Calculated properties

RPBE predicts that the (010) surface plane of orthorhombic Al$_3$USi [Cmmm] (remark: on (010), nearest to Al) has an activation barrier E$_a$ for dissociating gaseous H$_2$O on the surface, calculated with the RPBE functional of 0.25 eV, a dissociation barrier of adsorbed H$_2$O (RPBE) of 0.49 eV, a transition-state energy E$_{TS}$ for dissociative adsorption of H$_2$O with the RPBE functional of 0.25 eV and a final-state energy E$_{FS}$ for H$_2$O dissociation (adjacent fragments, RPBE) of -1.32 eV.